1. UAsS (space group I4/mmm), neutral S vacancy, 30-atom cell, from the pure elements: DFT-HSE06 (remark: doubtful: it includes the strain energy of another functional's geometry) formation energy 3.58 eV